In experiments on Mn3Ga (D0_22, I4/mmm), the ordered moment is 3.29 μB (for Mn, 2b site, total magnitude, tilted 21 deg from c-axis, neutron diffraction). Calculations on Mn$_3$Ga in #225 with PBEsol+SOC yield a density of electronic states g(E) within roughly 0.2 eV on either side of the Fermi level of 1.226 states/eV per atom, a maximum spin magnetic moment on a single atom of 3.483 μB and a largest absolute orbital contribution to an atom's magnetic moment of 0.018 μB. Calculations on α-Ti with AM05 yield a density of electronic states g(E) within roughly 0.2 eV on either side of the Fermi level of 1.137 states/eV per atom and an average band velocity magnitude at E$_F$ of 2.676 10⁵ m/s. Calculations on BaCuSn in #187 (at the lattice parameters of BaAuSn) with WC yield a density of electronic states g(E) within roughly 0.2 eV on either side of the Fermi level of 0.761 states/eV per atom and an average band velocity magnitude at E$_F$ of 3.798 10⁵ m/s. Calculations on CaMgAu2Al in I-4m2 with HSEsol yield a density of electronic states g(E) within roughly 0.2 eV on either side of the Fermi level of 0.453 states/eV per atom. With HSE06, we obtain for ScAgCd$_2$ in #225 (+1.6% biaxial strain parallel to (111), zero out-of-plane strain) a density of electronic states g(E) within roughly 0.2 eV on either side of the Fermi level of 0.420 states/eV per atom, an average band velocity magnitude at E$_F$ of 6.511 10⁵ m/s, an E(ε) − E(0) of 5.558 meV atom⁻¹ and a ⟨σ$_∥$⟩ (tension positive) of 2.688 GPa. Calculations on W$_2$VC$_3$ in #8 with PBEsol yield a density of electronic states g(E) within roughly 0.2 eV on either side of the Fermi level of 0.548 states/eV per atom, a Hill shear modulus of 232.3 GPa, a Young's modulus (Voigt–Reuss–Hill average) of 576.0 GPa, a direction-averaged ω$_p$ of 4.142 eV, a ⟨ρλ⟩ (orientational average) of 10.89 10⁻¹⁶ Ω m² and a Poisson's ratio from the Hill-averaged bulk and shear moduli of 0.240. Calculations on TaRu$_4$Al$_3$ in #123 with MS0 yield a density of electronic states g(E) within roughly 0.2 eV on either side of the Fermi level of 0.498 states/eV per atom. Calculations on InRh2NiC in P4/mmm with SCAN+rVV10 yield a density of electronic states g(E) within roughly 0.2 eV on either side of the Fermi level of 0.572 states/eV per atom. Calculations on LaRhGa$_3$ in #107 (at the lattice parameters of LaRhSi$_3$) with PBEsol yield a density of electronic states g(E) within roughly 0.2 eV on either side of the Fermi level of 0.553 states/eV per atom. With HSEsol, we obtain for As$_4$Te$_3$ in #166 a density of electronic states g(E) within roughly 0.2 eV on either side of the Fermi level of 0.078 states/eV per atom. With MS1, we obtain for Nb$_3$Rh in #223 (+2% isotropic strain within the (111) plane) a density of electronic states g(E) within roughly 0.2 eV on either side of the Fermi level of 0.697 states/eV per atom, an E(ε) − E(0) of 11.30 meV atom⁻¹ and a ⟨σ$_∥$⟩ (tension positive) of 5.483 GPa. Calculations on NbH in #66 with r2SCAN yield a density of electronic states g(E) within roughly 0.2 eV on either side of the Fermi level of 0.261 states/eV per atom, an average band velocity magnitude at E$_F$ of 6.462 10⁵ m/s, a Hill shear modulus of 70.06 GPa, a Young's modulus (Voigt–Reuss–Hill average) of 187.0 GPa, a Poisson's ratio from the Hill-averaged bulk and shear moduli of 0.335 and a polycrystalline longitudinal sound velocity of 6.121 km/s. Calculations on ZrTiZnIn in P4mm with r2SCAN-L yield a density of electronic states g(E) within roughly 0.2 eV on either side of the Fermi level of 0.990 states/eV per atom and an average band velocity magnitude at E$_F$ of 2.358 10⁵ m/s. With HSE06, we obtain for CaCuAl in #129 a density of electronic states g(E) within roughly 0.2 eV on either side of the Fermi level of 0.393 states/eV per atom. Calculations on hexagonal Pt$_2$Si with LDA yield a density of electronic states g(E) within roughly 0.2 eV on either side of the Fermi level of 0.212 states/eV per atom. With PBEsol, we obtain for NbCuAg in #194 a density of electronic states g(E) within roughly 0.2 eV on either side of the Fermi level of 0.352 states/eV per atom. With rVV10, we obtain for W$_2$NbS$_3$Se$_3$ in #8 a density of electronic states g(E) within roughly 0.2 eV on either side of the Fermi level of 0.354 states/eV per atom. Calculations on Mo$_6$B$_3$C in #38 (-1.5% isotropic strain within the (001) plane) with PBEsol yield a density of electronic states g(E) within roughly 0.2 eV on either side of the Fermi level of 0.506 states/eV per atom, an E(ε) − E(0) of 6.470 meV atom⁻¹ and a ⟨σ$_∥$⟩ (tension positive) of -6.275 GPa. With LAK, we obtain for InGa4P2Bi3 in R3m a density of electronic states g(E) within roughly 0.2 eV on either side of the Fermi level of 0.060 states/eV per atom. With r2SCAN+rVV10, we obtain for LiNi$_2$P$_2$ in #139 (+3% isotropic strain within the (001) plane) a density of electronic states g(E) within roughly 0.2 eV on either side of the Fermi level of 0.483 states/eV per atom. With r2SCAN, we obtain for CaTlN in P4/nmm a density of electronic states g(E) within roughly 0.2 eV on either side of the Fermi level of 0.137 states/eV per atom, a Hill shear modulus of 38.93 GPa, a Young's modulus (Voigt–Reuss–Hill average) of 97.21 GPa, a c$_{11}$ of 118.6 GPa, a c$_{12}$ of 31.33 GPa and a c$_{13}$ of 42.03 GPa. With HSE06, we obtain for CoSi$_2$ in #140 (external pressure of 1.5 GPa) a density of electronic states g(E) within roughly 0.2 eV on either side of the Fermi level of 0.237 states/eV per atom. Calculations on NbAuAl in #187 (at the lattice parameters of HfAuAl) with r2SCAN yield a density of electronic states g(E) within roughly 0.2 eV on either side of the Fermi level of 0.549 states/eV per atom, an average band velocity magnitude at E$_F$ of 2.746 10⁵ m/s, a direction-averaged ω$_p$ of 2.611 eV, a free-carrier plasma energy in the ab plane of 2.409 eV, a c-axis Drude plasma frequency of 2.974 eV and a ⟨ρλ⟩ (orientational average) of 21.95 10⁻¹⁶ Ω m². Calculations on CrMn$_2$Si in #225 with r2SCAN+rVV10 yield a density of electronic states g(E) within roughly 0.2 eV on either side of the Fermi level of 0.639 states/eV per atom and an average band velocity magnitude at E$_F$ of 2.364 10⁵ m/s. Calculations on Nb$_2$TiMo in #35 (at the lattice parameters of Nb$_2$WMo) with r2SCAN yield a density of electronic states g(E) within roughly 0.2 eV on either side of the Fermi level of 1.250 states/eV per atom, an average band velocity magnitude at E$_F$ of 3.511 10⁵ m/s, a direction-averaged ω$_p$ of 5.965 eV and a ⟨ρλ⟩ (orientational average) of 6.517 10⁻¹⁶ Ω m². Calculations on ZrTaSe2Te2 in P3m1 with SCAN+rVV10 yield a density of electronic states g(E) within roughly 0.2 eV on either side of the Fermi level of 0.514 states/eV per atom. With vdW-DF-cx, we obtain for YScAg$_4$ in #12 a density of electronic states g(E) within roughly 0.2 eV on either side of the Fermi level of 0.409 states/eV per atom. Calculations on ScPtCu in #63 with LDA yield a density of electronic states g(E) within roughly 0.2 eV on either side of the Fermi level of 0.611 states/eV per atom. With HSE06, we obtain for BaMg$_2$AgGa in #107 a density of electronic states g(E) within roughly 0.2 eV on either side of the Fermi level of 0.518 states/eV per atom. Calculations on InGaAsSb in #160 with mBEEF yield a density of electronic states g(E) within roughly 0.2 eV on either side of the Fermi level of 0.070 states/eV per atom. Calculations on ScCdNi$_4$ in #216 (uniaxially strained by +2% along [001]) with WC yield a density of electronic states g(E) within roughly 0.2 eV on either side of the Fermi level of 0.702 states/eV per atom, an E(ε) − E(0) of 2.923 meV atom⁻¹ and a uniaxial stress (tension positive) of 3.385 GPa. Calculations on TaRhNiMn in I-4m2 with PBEsol (remark: not the ground state) yield a density of electronic states g(E) within roughly 0.2 eV on either side of the Fermi level of 0.956 states/eV per atom, an average band velocity magnitude at E$_F$ of 2.934 10⁵ m/s, a spin polarization P close to the Fermi level of -0.75 %, a Hill shear modulus of 85.94 GPa, a Young's modulus (Voigt–Reuss–Hill average) of 226.8 GPa and a c$_{11}$ of 244.2 GPa.